DFT results

Al2S2Te in I41md | r²SCAN | C33: 57.32 GPa | C44: 24.90 GPa | Voigt-Reuss-Hill Poisson ratio ν_VRH: 0.205 | polycrystalline longitudinal sound velocity: 4.434 km/s | polycrystalline transverse sound velocity: 2.700 km/s | Θ_D (elastic): 301.0 K
Ba₃Si₂GeO₉ in #166 | r²SCAN | C33: 391.6 GPa | C44: 68.86 GPa | Voigt-Reuss-Hill Poisson ratio ν_VRH: 0.240 | polycrystalline longitudinal sound velocity: 6.468 km/s | polycrystalline transverse sound velocity: 3.784 km/s | Θ_D (elastic): 542.9 K
W₆Ta in #148 | PBEsol | C33: 481.5 GPa | C44: 154.3 GPa | Voigt-Reuss-Hill Poisson ratio ν_VRH: 0.295 | polycrystalline longitudinal sound velocity: 5.119 km/s | polycrystalline transverse sound velocity: 2.759 km/s | Θ_D (elastic): 364.6 K
W₂Nb₂CN₃ in #156 | PBEsol | C33: 791.5 GPa | C44: 208.8 GPa | Voigt-Reuss-Hill Poisson ratio ν_VRH: 0.243
W₁₂AlNb₂ in #87 | PBEsol | C33: 462.8 GPa | C44: 121.3 GPa | Γ-point frequency of the computational cell's topmost phonon branch: 317.6 cm^-1 | mixing enthalpy with respect to I4/m AlW₄ and I4/m NbW₄: 24.52 meV atom⁻¹ | Voigt-Reuss-Hill Poisson ratio ν_VRH: 0.308 | polycrystalline longitudinal sound velocity: 5.141 km/s
Pd2Bi in P-62m | PBEsol | C33: 147.8 GPa | C44: 18.93 GPa | Voigt-Reuss-Hill Poisson ratio ν_VRH: 0.418 | polycrystalline longitudinal sound velocity: 3.514 km/s | polycrystalline transverse sound velocity: 1.320 km/s | Θ_D (elastic): 169.4 K
W₃HfN₂ in #99 | HSE06 | C33: 555.5 GPa | C44: 150.4 GPa | Voigt-Reuss-Hill Poisson ratio ν_VRH: 0.271
Hf10Ga6C in P-31m | PBEsol | C33: 202.8 GPa | C44: 78.68 GPa | Voigt-Reuss-Hill Poisson ratio ν_VRH: 0.259 | polycrystalline longitudinal sound velocity: 4.433 km/s | polycrystalline transverse sound velocity: 2.528 km/s | Θ_D (elastic): 319.2 K
SnPdY in #189 | PBEsol | C33: 126.0 GPa | C44: 62.33 GPa | Voigt-Reuss-Hill Poisson ratio ν_VRH: 0.310
La2Pd3Zn6 in P-62m | PBEsol | C33: 109.2 GPa | C44: 19.16 GPa | Voigt-Reuss-Hill Poisson ratio ν_VRH: 0.390 | polycrystalline longitudinal sound velocity: 3.736 km/s | polycrystalline transverse sound velocity: 1.587 km/s | Θ_D (elastic): 201.9 K
Sn₂Au₂CaSr in #164 | PBEsol | C33: 69.96 GPa | C44: 26.97 GPa | Voigt-Reuss-Hill Poisson ratio ν_VRH: 0.249 | polycrystalline longitudinal sound velocity: 3.487 km/s | polycrystalline transverse sound velocity: 2.016 km/s | Θ_D (elastic): 228.8 K
HfZrTi2N4 in P4mm | PBEsol | C33: 577.9 GPa | C44: 137.7 GPa | Voigt-Reuss-Hill Poisson ratio ν_VRH: 0.238 | polycrystalline longitudinal sound velocity: 7.816 km/s | polycrystalline transverse sound velocity: 4.583 km/s | Θ_D (elastic): 689.0 K
Al₄Ni₂CoIr in #107 | PBEsol | C33: 214.9 GPa | C44: 131.5 GPa | Voigt-Reuss-Hill Poisson ratio ν_VRH: 0.341 | polycrystalline longitudinal sound velocity: 5.903 km/s | polycrystalline transverse sound velocity: 2.898 km/s | Θ_D (elastic): 421.8 K
Pd₄Rh in #166 | PBEsol | C33: 354.1 GPa | C44: 65.52 GPa | Voigt-Reuss-Hill Poisson ratio ν_VRH: 0.352 | polycrystalline longitudinal sound velocity: 5.088 km/s | polycrystalline transverse sound velocity: 2.429 km/s | Θ_D (elastic): 334.9 K
HgZn3Se4 in P3m1 | PBEsol | C33: 116.3 GPa | C44: 19.55 GPa | Voigt-Reuss-Hill Poisson ratio ν_VRH: 0.330 | polycrystalline longitudinal sound velocity: 3.822 km/s | polycrystalline transverse sound velocity: 1.927 km/s | Θ_D (elastic): 223.4 K
Zn₄CuIr₃ in #139 | PBEsol | C33: 251.5 GPa | C44: 119.2 GPa | Voigt-Reuss-Hill Poisson ratio ν_VRH: 0.342
ZnCuHf in #189 | PBEsol | C33: 163.9 GPa | C44: 103.4 GPa | Voigt-Reuss-Hill Poisson ratio ν_VRH: 0.316 | polycrystalline longitudinal sound velocity: 4.464 km/s | polycrystalline transverse sound velocity: 2.314 km/s | Θ_D (elastic): 310.4 K
Ga₃PtLa in #107 | PBEsol | C33: 151.1 GPa | C44: 44.03 GPa | Voigt-Reuss-Hill Poisson ratio ν_VRH: 0.325 | polycrystalline longitudinal sound velocity: 4.067 km/s | polycrystalline transverse sound velocity: 2.071 km/s | Θ_D (elastic): 256.1 K
ZnCu₂PdY₄ in #166 | PBEsol | C33: 134.2 GPa | C44: 35.86 GPa | Voigt-Reuss-Hill Poisson ratio ν_VRH: 0.301 | polycrystalline longitudinal sound velocity: 4.445 km/s | polycrystalline transverse sound velocity: 2.372 km/s | Θ_D (elastic): 287.4 K
Sn₃NiPd₂La₃ in #189 | PBEsol | C33: 145.3 GPa | C44: 52.42 GPa | Voigt-Reuss-Hill Poisson ratio ν_VRH: 0.291 | polycrystalline longitudinal sound velocity: 4.220 km/s | polycrystalline transverse sound velocity: 2.292 km/s | Θ_D (elastic): 269.3 K
NbHf₂Sb in #123 | PBEsol | C33: 249.4 GPa | C44: 76.45 GPa | Voigt-Reuss-Hill Poisson ratio ν_VRH: 0.273
Sn₄AuPd₂ in #166 | PBEsol | C33: 166.5 GPa | C44: 31.59 GPa | Voigt-Reuss-Hill Poisson ratio ν_VRH: 0.373 | polycrystalline longitudinal sound velocity: 3.723 km/s | polycrystalline transverse sound velocity: 1.678 km/s | Θ_D (elastic): 202.4 K
ZnSr₄ in #139 | HSE06 | C33: 25.35 GPa | C44: 9.54 GPa | Voigt-Reuss-Hill Poisson ratio ν_VRH: 0.244 | polycrystalline longitudinal sound velocity: 2.985 km/s | polycrystalline transverse sound velocity: 1.736 km/s | Θ_D (elastic): 160.3 K
Zr₃S₂Te₄ in #156 | rVV10 | C33: 41.20 GPa | C44: 11.08 GPa | Voigt-Reuss-Hill Poisson ratio ν_VRH: 0.252
Zn₃Ga₂RuSc₃ in #189 | PBEsol | C33: 132.9 GPa | C44: 53.04 GPa | Γ-point frequency of the computational cell's topmost phonon branch: 237.3 cm^-1 | Voigt-Reuss-Hill Poisson ratio ν_VRH: 0.342 | polycrystalline longitudinal sound velocity: 4.818 km/s | polycrystalline transverse sound velocity: 2.359 km/s
TiPd5Cu2 in I4/mmm | PBEsol | C33: 233.0 GPa | C44: 116.4 GPa | Voigt-Reuss-Hill Poisson ratio ν_VRH: 0.327 | polycrystalline longitudinal sound velocity: 5.278 km/s | polycrystalline transverse sound velocity: 2.675 km/s | Θ_D (elastic): 372.6 K
Cu₂ScYO₄ in #164 | PBEsol | C33: 331.8 GPa | C44: 15.64 GPa | Voigt-Reuss-Hill Poisson ratio ν_VRH: 0.371 | polycrystalline longitudinal sound velocity: 6.187 km/s | polycrystalline transverse sound velocity: 2.800 km/s | Θ_D (elastic): 391.6 K
ScSrSb in #129 | PBEsol | C33: 64.18 GPa | C44: 25.67 GPa | Voigt-Reuss-Hill Poisson ratio ν_VRH: 0.240 | polycrystalline longitudinal sound velocity: 4.027 km/s | polycrystalline transverse sound velocity: 2.355 km/s | Θ_D (elastic): 252.7 K
GaPdLa in #187 | HSE06 | C33: 75.84 GPa | C44: 18.22 GPa | Voigt-Reuss-Hill Poisson ratio ν_VRH: 0.419
WPt3Cu2 in P4/mmm | PBEsol | C33: 289.7 GPa | C44: 133.7 GPa | Voigt-Reuss-Hill Poisson ratio ν_VRH: 0.318 | polycrystalline longitudinal sound velocity: 4.619 km/s | polycrystalline transverse sound velocity: 2.386 km/s | Θ_D (elastic): 331.0 K
Y5PdAl4 in P4/mmm | PBEsol | C33: 90.06 GPa | C44: 53.68 GPa | Voigt-Reuss-Hill Poisson ratio ν_VRH: 0.284 | polycrystalline longitudinal sound velocity: 4.966 km/s | polycrystalline transverse sound velocity: 2.728 km/s | Θ_D (elastic): 321.8 K
Ti3In3Al2 in P-62m | PBEsol | C33: 181.2 GPa | C44: 94.96 GPa | Voigt-Reuss-Hill Poisson ratio ν_VRH: 0.228 | polycrystalline longitudinal sound velocity: 5.521 km/s | polycrystalline transverse sound velocity: 3.278 km/s | Θ_D (elastic): 411.5 K